Relaxed structures from a DFT study of interstitial Li at the threading edge (a-type) dislocation in AlN (P63mc)

They can include metastable forms and reference structures, such as a clean host or a free molecule. Learned potentials proposed many of the starting structures, and made any amorphous part.

The defect in the perfect supercell (Al336LiN336, charge +1), relaxed in r2SCAN:
673
Lattice="17.088 -18.8346 0 20.1949 18.8346 0 0 0 9.9566" pbc="T T T"
Al 32.562 -0.932 0.048
Al 35.79 -0.932 0.048
Al 34.176 1.864 0.048
N 17.081 -17.045 1.887
N 18.642 -14.35 1.883
N 15.533 -14.348 1.891
N 21.749 -14.35 1.883
N 10.874 -11.659 1.885
N 13.981 -11.659 1.887
N 17.088 -11.659 1.885
N 20.196 -11.659 1.883
N 23.302 -11.659 1.882
N 9.32 -8.968 1.883
N 12.427 -8.968 1.883
N 15.535 -8.968 1.883
N 18.642 -8.968 1.882
N 21.749 -8.968 1.882
N 24.855 -8.969 1.882
N 7.767 -6.278 1.883
N 10.874 -6.278 1.882
N 13.981 -6.278 1.882
N 17.088 -6.278 1.882
N 20.195 -6.278 1.882
N 23.302 -6.278 1.882
N 26.409 -6.278 1.883
N 29.515 -6.279 1.885
N 6.214 -3.587 1.883
N 9.321 -3.587 1.882
N 12.428 -3.587 1.881
N 15.535 -3.587 1.881
N 18.641 -3.587 1.881
N 21.748 -3.587 1.882
N 24.855 -3.587 1.883
N 27.962 -3.588 1.886
N 31.067 -3.587 1.891
N 1.554 -0.899 1.891
N 4.661 -0.897 1.885
N 7.768 -0.897 1.882
N 10.875 -0.897 1.881
N 13.981 -0.897 1.881
N 17.088 -0.897 1.881
N 20.194 -0.897 1.881
N 23.301 -0.897 1.882
N 26.408 -0.897 1.885
N 29.515 -0.899 1.891
N 32.619 -0.899 1.919
N 35.733 -0.899 1.919
N 3.107 1.794 1.883
N 6.214 1.794 1.882
N 9.321 1.794 1.881
N 12.428 1.794 1.881
N 15.534 1.794 1.881
N 18.641 1.794 1.881
N 21.748 1.794 1.881
N 24.854 1.794 1.883
N 27.962 1.794 1.883
N 31.076 1.79 1.887
N 34.176 1.798 1.919
N 7.768 4.485 1.881
N 10.874 4.484 1.881
N 13.981 4.484 1.881
N 17.088 4.484 1.881
N 20.194 4.484 1.881
N 23.301 4.484 1.882
N 26.408 4.484 1.883
N 29.515 4.484 1.884
N 32.624 4.486 1.891
N 9.321 7.175 1.881
N 12.428 7.175 1.881
N 15.534 7.174 1.881
N 18.641 7.175 1.881
N 21.748 7.175 1.882
N 24.855 7.175 1.882
N 27.961 7.176 1.883
N 10.874 9.865 1.882
N 13.981 9.865 1.882
N 17.088 9.865 1.882
N 20.195 9.865 1.883
N 23.302 9.865 1.883
N 26.408 9.866 1.883
N 15.535 12.556 1.883
N 18.641 12.556 1.883
N 21.748 12.556 1.885
N 24.855 12.556 1.884
N 20.197 15.248 1.891
N 23.302 15.247 1.887
N 17.088 15.256 1.887
Al 13.981 -15.228 2.497
Al 17.092 -15.239 2.472
Al 20.2 -15.244 2.473
Al 18.645 -12.551 2.473
Al 21.751 -12.554 2.472
Al 12.426 -12.547 2.478
Al 15.537 -12.547 2.478
Al 10.873 -9.861 2.473
Al 13.981 -9.86 2.474
Al 17.089 -9.861 2.473
Al 20.196 -9.863 2.471
Al 23.302 -9.865 2.471
Al 26.408 -9.867 2.471
Al 9.322 -7.173 2.472
Al 12.428 -7.172 2.472
Al 15.535 -7.172 2.472
Al 18.642 -7.173 2.471
Al 21.748 -7.174 2.471
Al 24.853 -7.176 2.472
Al 27.959 -7.179 2.473
Al 4.665 -4.486 2.474
Al 7.77 -4.484 2.472
Al 10.876 -4.483 2.471
Al 13.982 -4.483 2.471
Al 17.088 -4.483 2.471
Al 20.194 -4.484 2.471
Al 23.299 -4.485 2.472
Al 26.404 -4.487 2.474
Al 29.508 -4.491 2.478
Al 3.116 -1.796 2.478
Al 6.219 -1.794 2.473
Al 9.323 -1.793 2.471
Al 12.429 -1.793 2.47
Al 15.535 -1.793 2.47
Al 18.64 -1.793 2.47
Al 21.745 -1.794 2.471
Al 24.85 -1.795 2.473
Al 27.953 -1.797 2.478
Al 31.052 -1.803 2.497
Al 34.176 -1.801 2.502
Al 1.562 0.896 2.472
Al 4.666 0.897 2.473
Al 7.771 0.897 2.471
Al 10.876 0.897 2.47
Al 13.982 0.897 2.47
Al 17.087 0.897 2.47
Al 20.193 0.896 2.47
Al 23.298 0.897 2.471
Al 26.403 0.897 2.473
Al 29.507 0.896 2.472
Al 32.616 0.901 2.502
Al 35.736 0.901 2.502
Al 6.217 3.589 2.471
Al 9.323 3.587 2.471
Al 12.428 3.587 2.47
Al 15.534 3.586 2.47
Al 18.64 3.586 2.47
Al 21.746 3.587 2.471
Al 24.852 3.588 2.472
Al 27.957 3.59 2.473
Al 31.065 3.596 2.472
Al 7.769 6.278 2.471
Al 10.874 6.277 2.47
Al 13.981 6.276 2.47
Al 17.087 6.276 2.47
Al 20.194 6.276 2.471
Al 23.3 6.278 2.471
Al 26.406 6.28 2.472
Al 29.513 6.283 2.473
Al 12.426 8.966 2.471
Al 15.534 8.965 2.471
Al 18.641 8.965 2.471
Al 21.749 8.966 2.472
Al 24.855 8.968 2.472
Al 27.961 8.971 2.472
Al 13.978 11.654 2.472
Al 17.088 11.654 2.473
Al 20.197 11.654 2.473
Al 23.305 11.657 2.473
Al 26.41 11.66 2.472
Al 15.529 14.343 2.472
Al 18.646 14.343 2.472
Al 21.755 14.344 2.478
Al 20.212 17.032 2.497
N 13.981 -15.247 4.393
N 17.091 -15.24 4.371
N 20.196 -15.246 4.373
N 12.428 -12.555 4.378
N 15.535 -12.555 4.377
N 18.643 -12.553 4.372
N 21.749 -12.555 4.371
N 10.874 -9.864 4.373
N 13.981 -9.865 4.373
N 17.088 -9.864 4.373
N 20.195 -9.864 4.371
N 23.302 -9.865 4.371
N 26.408 -9.866 4.371
N 9.321 -7.174 4.372
N 12.428 -7.174 4.372
N 15.534 -7.174 4.371
N 18.641 -7.174 4.371
N 21.748 -7.174 4.371
N 24.855 -7.175 4.371
N 27.961 -7.176 4.372
N 4.661 -4.484 4.374
N 7.768 -4.484 4.372
N 10.874 -4.484 4.371
N 13.981 -4.484 4.37
N 17.088 -4.484 4.37
N 20.195 -4.484 4.37
N 23.301 -4.484 4.371
N 26.408 -4.485 4.373
N 29.515 -4.485 4.377
N 3.108 -1.794 4.377
N 6.215 -1.794 4.373
N 9.322 -1.794 4.371
N 12.428 -1.794 4.37
N 15.534 -1.794 4.37
N 18.641 -1.794 4.37
N 21.748 -1.794 4.371
N 24.854 -1.794 4.372
N 27.961 -1.794 4.377
N 31.069 -1.794 4.393
N 34.176 -1.8 4.403
N 1.561 0.896 4.371
N 4.664 0.897 4.372
N 7.769 0.897 4.371
N 10.875 0.897 4.37
N 13.981 0.897 4.37
N 17.088 0.897 4.37
N 20.194 0.897 4.37
N 23.3 0.896 4.371
N 26.405 0.896 4.372
N 29.508 0.896 4.371
N 32.617 0.9 4.403
N 35.735 0.9 4.403
N 6.215 3.588 4.371
N 9.321 3.587 4.37
N 12.428 3.587 4.37
N 15.534 3.587 4.37
N 18.641 3.587 4.37
N 21.748 3.587 4.37
N 24.854 3.588 4.371
N 27.961 3.588 4.373
N 31.066 3.595 4.371
N 7.767 6.278 4.371
N 10.874 6.278 4.37
N 13.981 6.277 4.37
N 17.088 6.277 4.37
N 20.195 6.278 4.37
N 23.302 6.278 4.371
N 26.408 6.279 4.372
N 29.514 6.282 4.372
N 12.426 8.967 4.371
N 15.534 8.968 4.371
N 18.642 8.968 4.371
N 21.749 8.968 4.371
N 24.855 8.969 4.372
N 27.962 8.97 4.372
N 13.979 11.657 4.372
N 17.088 11.658 4.373
N 20.197 11.657 4.372
N 23.303 11.659 4.373
N 26.409 11.66 4.372
N 15.53 14.344 4.37
N 18.646 14.344 4.371
N 21.749 14.35 4.377
N 20.195 17.041 4.393
Al 17.115 -17.025 4.946
Al 31.042 1.81 4.946
Al 17.088 15.216 4.946
Al 15.54 -14.342 4.969
Al 18.651 -14.341 4.961
Al 21.755 -14.347 4.961
Al 10.871 -11.654 4.963
Al 13.981 -11.653 4.965
Al 17.091 -11.653 4.963
Al 20.199 -11.654 4.961
Al 23.304 -11.658 4.96
Al 9.32 -8.966 4.961
Al 12.428 -8.965 4.962
Al 15.535 -8.965 4.962
Al 18.643 -8.965 4.961
Al 21.75 -8.967 4.96
Al 24.855 -8.969 4.96
Al 7.768 -6.277 4.961
Al 10.875 -6.276 4.961
Al 13.982 -6.276 4.96
Al 17.088 -6.276 4.96
Al 20.195 -6.277 4.96
Al 23.301 -6.278 4.96
Al 26.406 -6.28 4.962
Al 29.512 -6.284 4.963
Al 6.217 -3.588 4.962
Al 9.323 -3.587 4.96
Al 12.429 -3.586 4.96
Al 15.535 -3.586 4.96
Al 18.641 -3.587 4.96
Al 21.746 -3.587 4.96
Al 24.852 -3.588 4.962
Al 27.957 -3.591 4.965
Al 31.064 -3.596 4.969
Al 1.563 -0.896 4.969
Al 4.667 -0.896 4.963
Al 7.771 -0.896 4.961
Al 10.876 -0.897 4.96
Al 13.982 -0.897 4.959
Al 17.087 -0.897 4.959
Al 20.193 -0.897 4.96
Al 23.298 -0.897 4.961
Al 26.402 -0.897 4.963
Al 29.506 -0.896 4.969
Al 32.617 -0.9 4.974
Al 35.735 -0.9 4.974
Al 3.12 1.797 4.961
Al 6.221 1.795 4.961
Al 9.324 1.794 4.96
Al 12.429 1.793 4.959
Al 15.534 1.793 4.959
Al 18.64 1.793 4.959
Al 21.745 1.793 4.96
Al 24.848 1.794 4.961
Al 27.949 1.797 4.961
Al 34.176 1.8 4.974
Al 7.771 4.485 4.96
Al 10.875 4.484 4.96
Al 13.981 4.483 4.959
Al 17.087 4.482 4.959
Al 20.193 4.483 4.96
Al 23.298 4.484 4.96
Al 26.403 4.487 4.961
Al 29.507 4.494 4.961
Al 32.617 4.493 4.969
Al 9.322 7.174 4.96
Al 12.427 7.172 4.96
Al 15.534 7.171 4.96
Al 18.641 7.171 4.96
Al 21.747 7.173 4.96
Al 24.853 7.176 4.961
Al 27.958 7.18 4.961
Al 10.873 9.863 4.961
Al 13.979 9.859 4.961
Al 17.087 9.858 4.961
Al 20.196 9.86 4.961
Al 23.302 9.864 4.961
Al 26.408 9.867 4.961
Al 15.531 12.544 4.961
Al 18.644 12.544 4.961
Al 21.751 12.551 4.963
Al 24.857 12.555 4.962
Al 20.199 15.238 4.969
Al 23.307 15.245 4.965
N 17.139 -17.011 6.846
N 31.018 1.824 6.846
N 17.088 15.188 6.846
N 15.536 -14.354 6.87
N 18.65 -14.34 6.862
N 21.752 -14.348 6.861
N 10.873 -11.659 6.863
N 13.981 -11.66 6.864
N 17.089 -11.659 6.863
N 20.198 -11.656 6.861
N 23.303 -11.658 6.86
N 9.32 -8.968 6.861
N 12.428 -8.969 6.862
N 15.535 -8.969 6.862
N 18.642 -8.968 6.861
N 21.75 -8.967 6.86
N 24.856 -8.968 6.86
N 7.767 -6.278 6.861
N 10.874 -6.278 6.86
N 13.981 -6.278 6.86
N 17.088 -6.278 6.86
N 20.195 -6.278 6.86
N 23.302 -6.278 6.86
N 26.409 -6.278 6.861
N 29.516 -6.279 6.863
N 6.214 -3.587 6.862
N 9.321 -3.587 6.86
N 12.428 -3.588 6.86
N 15.534 -3.588 6.859
N 18.641 -3.587 6.859
N 21.748 -3.587 6.86
N 24.855 -3.587 6.861
N 27.963 -3.587 6.864
N 31.073 -3.587 6.87
N 1.551 -0.893 6.87
N 4.661 -0.896 6.863
N 7.768 -0.897 6.861
N 10.875 -0.897 6.86
N 13.981 -0.897 6.859
N 17.088 -0.897 6.859
N 20.194 -0.897 6.859
N 23.301 -0.897 6.86
N 26.408 -0.896 6.863
N 29.518 -0.893 6.87
N 32.641 -0.886 6.892
N 35.711 -0.886 6.892
N 3.12 1.797 6.862
N 6.218 1.795 6.861
N 9.322 1.794 6.86
N 12.428 1.794 6.859
N 15.534 1.793 6.859
N 18.641 1.793 6.859
N 21.746 1.794 6.86
N 24.851 1.795 6.861
N 27.949 1.797 6.862
N 34.176 1.773 6.892
N 7.769 4.485 6.86
N 10.875 4.484 6.859
N 13.981 4.484 6.859
N 17.088 4.484 6.859
N 20.194 4.484 6.859
N 23.3 4.484 6.86
N 26.405 4.487 6.861
N 29.507 4.494 6.862
N 32.621 4.481 6.87
N 9.321 7.175 6.86
N 12.427 7.173 6.86
N 15.534 7.173 6.86
N 18.641 7.173 6.86
N 21.748 7.174 6.86
N 24.854 7.176 6.861
N 27.959 7.179 6.861
N 10.874 9.865 6.861
N 13.98 9.861 6.861
N 17.088 9.861 6.86
N 20.196 9.861 6.861
N 23.301 9.866 6.861
N 26.408 9.867 6.861
N 15.531 12.544 6.862
N 18.645 12.544 6.862
N 21.748 12.556 6.863
N 24.855 12.557 6.862
N 20.19 15.248 6.87
N 23.301 15.248 6.865
Al 21.752 -12.553 7.45
Al 23.303 -9.864 7.449
Al 26.408 -9.867 7.449
Al 12.428 -7.172 7.45
Al 15.535 -7.172 7.45
Al 18.642 -7.172 7.449
Al 21.748 -7.173 7.449
Al 24.853 -7.176 7.45
Al 10.876 -4.483 7.449
Al 13.982 -4.483 7.449
Al 17.088 -4.483 7.449
Al 20.194 -4.484 7.449
Al 23.299 -4.485 7.45
Al 34.176 -1.9 7.379
Al 9.324 -1.794 7.449
Al 12.429 -1.793 7.449
Al 15.535 -1.793 7.448
Al 18.64 -1.794 7.449
Al 21.745 -1.794 7.449
Al 7.773 0.897 7.45
Al 10.877 0.897 7.449
Al 13.982 0.897 7.448
Al 17.087 0.896 7.448
Al 20.192 0.896 7.449
Al 23.296 0.896 7.45
Al 32.531 0.95 7.379
Al 35.821 0.95 7.379
Al 6.219 3.589 7.45
Al 9.323 3.587 7.449
Al 12.428 3.586 7.449
Al 15.534 3.586 7.448
Al 18.64 3.586 7.449
Al 21.746 3.587 7.449
Al 24.85 3.588 7.45
Al 7.769 6.279 7.449
Al 10.874 6.276 7.449
Al 13.98 6.275 7.449
Al 17.087 6.275 7.449
Al 20.194 6.276 7.449
Al 23.3 6.277 7.45
Al 12.425 8.964 7.45
Al 15.533 8.963 7.45
Al 18.642 8.963 7.45
Al 13.981 -15.238 7.463
Al 17.106 -15.22 7.456
Al 20.205 -15.241 7.451
Al 12.426 -12.548 7.454
Al 15.536 -12.548 7.454
Al 18.648 -12.545 7.452
Al 10.874 -9.861 7.451
Al 13.981 -9.86 7.452
Al 17.089 -9.86 7.451
Al 20.197 -9.861 7.45
Al 9.321 -7.173 7.45
Al 27.959 -7.179 7.451
Al 4.664 -4.486 7.452
Al 7.77 -4.484 7.45
Al 26.404 -4.487 7.452
Al 29.509 -4.49 7.454
Al 3.115 -1.796 7.454
Al 6.219 -1.795 7.451
Al 24.85 -1.795 7.451
Al 27.954 -1.797 7.454
Al 31.061 -1.798 7.463
Al 1.585 0.899 7.456
Al 4.673 0.897 7.452
Al 26.396 0.897 7.452
Al 29.484 0.899 7.456
Al 27.952 3.593 7.451
Al 31.052 3.614 7.456
Al 26.405 6.281 7.45
Al 29.509 6.289 7.452
Al 21.75 8.965 7.45
Al 24.855 8.969 7.45
Al 27.961 8.973 7.451
Al 13.975 11.648 7.452
Al 17.088 11.648 7.451
Al 20.2 11.649 7.452
Al 23.305 11.657 7.451
Al 26.41 11.66 7.451
Al 15.52 14.322 7.456
Al 18.655 14.322 7.456
Al 21.754 14.345 7.454
Al 20.202 17.037 7.463
Li 34.176 0 8.559
N 21.748 -12.556 9.35
N 20.195 -9.865 9.35
N 23.301 -9.866 9.349
N 26.408 -9.866 9.349
N 9.321 -7.174 9.35
N 12.428 -7.174 9.35
N 15.535 -7.174 9.35
N 18.642 -7.174 9.349
N 21.748 -7.175 9.349
N 24.854 -7.175 9.35
N 7.768 -4.484 9.35
N 10.875 -4.484 9.349
N 13.981 -4.484 9.349
N 17.088 -4.484 9.349
N 20.194 -4.484 9.349
N 23.301 -4.484 9.35
N 9.322 -1.794 9.349
N 12.428 -1.794 9.348
N 15.534 -1.794 9.348
N 18.641 -1.794 9.348
N 21.747 -1.794 9.349
N 34.176 -1.759 9.335
N 7.768 0.897 9.35
N 10.874 0.897 9.348
N 13.981 0.897 9.348
N 17.088 0.897 9.348
N 20.194 0.897 9.348
N 23.301 0.897 9.35
N 32.652 0.88 9.335
N 35.7 0.88 9.335
N 6.214 3.587 9.35
N 9.321 3.587 9.349
N 12.428 3.587 9.348
N 15.534 3.587 9.348
N 18.641 3.587 9.348
N 21.748 3.587 9.349
N 24.855 3.587 9.35
N 7.767 6.278 9.349
N 10.874 6.278 9.349
N 13.981 6.278 9.348
N 17.088 6.278 9.349
N 20.195 6.278 9.349
N 23.302 6.278 9.349
N 12.427 8.969 9.35
N 15.534 8.969 9.35
N 18.641 8.969 9.35
N 24.856 8.969 9.35
N 17.083 -15.252 9.355
N 13.981 -15.228 9.364
N 20.194 -15.247 9.35
N 12.426 -12.551 9.353
N 15.536 -12.551 9.353
N 18.641 -12.557 9.352
N 10.874 -9.864 9.351
N 13.981 -9.864 9.351
N 17.088 -9.864 9.351
N 27.961 -7.177 9.35
N 4.662 -4.485 9.352
N 26.407 -4.485 9.351
N 29.512 -4.488 9.353
N 3.112 -1.795 9.353
N 6.216 -1.794 9.351
N 24.853 -1.794 9.35
N 27.957 -1.795 9.353
N 31.053 -1.803 9.363
N 1.547 0.895 9.355
N 4.66 0.897 9.352
N 26.409 0.896 9.352
N 29.522 0.895 9.355
N 27.963 3.587 9.35
N 31.074 3.583 9.355
N 26.409 6.278 9.35
N 29.517 6.278 9.352
N 21.749 8.969 9.35
N 27.962 8.969 9.35
N 13.981 11.66 9.352
N 17.088 11.66 9.35
N 20.195 11.66 9.352
N 23.303 11.658 9.351
N 26.409 11.66 9.35
N 21.752 14.347 9.353
N 15.536 14.357 9.355
N 18.64 14.357 9.355
N 20.211 17.032 9.364
Al 17.086 -17.042 9.944
Al 15.541 -14.331 9.949
Al 18.647 -14.347 9.942
Al 21.753 -14.348 9.939
Al 10.871 -11.652 9.942
Al 13.981 -11.651 9.943
Al 17.092 -11.652 9.942
Al 20.198 -11.656 9.94
Al 23.304 -11.658 9.939
Al 9.32 -8.965 9.94
Al 12.427 -8.964 9.94
Al 15.536 -8.964 9.94
Al 18.643 -8.965 9.939
Al 21.749 -8.967 9.939
Al 24.855 -8.97 9.939
Al 7.769 -6.277 9.939
Al 10.875 -6.276 9.939
Al 13.982 -6.276 9.939
Al 17.088 -6.276 9.938
Al 20.195 -6.277 9.938
Al 23.3 -6.278 9.939
Al 26.406 -6.281 9.94
Al 29.511 -6.285 9.942
Al 6.218 -3.588 9.94
Al 9.323 -3.587 9.939
Al 12.429 -3.586 9.938
Al 15.535 -3.586 9.938
Al 18.641 -3.587 9.938
Al 21.746 -3.587 9.938
Al 24.851 -3.589 9.94
Al 27.955 -3.592 9.943
Al 31.056 -3.603 9.949
Al 1.573 -0.9 9.949
Al 4.669 -0.897 9.942
Al 7.772 -0.896 9.939
Al 10.876 -0.897 9.938
Al 13.982 -0.897 9.938
Al 17.087 -0.897 9.937
Al 20.193 -0.897 9.938
Al 23.297 -0.897 9.939
Al 26.4 -0.897 9.942
Al 29.496 -0.9 9.949
Al 3.113 1.797 9.942
Al 6.218 1.795 9.94
Al 9.323 1.794 9.938
Al 12.429 1.793 9.938
Al 15.534 1.793 9.937
Al 18.64 1.793 9.938
Al 21.745 1.793 9.938
Al 24.851 1.794 9.94
Al 27.956 1.797 9.942
Al 31.071 1.793 9.944
Al 7.77 4.485 9.938
Al 10.875 4.484 9.938
Al 13.981 4.483 9.938
Al 17.087 4.483 9.938
Al 20.193 4.483 9.938
Al 23.299 4.484 9.939
Al 26.405 4.486 9.94
Al 29.51 4.487 9.942
Al 32.616 4.503 9.949
Al 9.321 7.174 9.938
Al 12.427 7.173 9.938
Al 15.534 7.172 9.938
Al 18.641 7.172 9.938
Al 21.747 7.173 9.939
Al 24.854 7.175 9.939
Al 27.959 7.178 9.94
Al 10.873 9.862 9.939
Al 13.98 9.861 9.94
Al 17.087 9.861 9.939
Al 20.195 9.861 9.94
Al 23.303 9.863 9.94
Al 26.409 9.866 9.94
Al 15.534 12.55 9.942
Al 18.641 12.55 9.942
Al 21.752 12.55 9.942
Al 24.858 12.555 9.94
Al 17.088 15.249 9.944
Al 20.207 15.232 9.949
Al 23.309 15.243 9.943
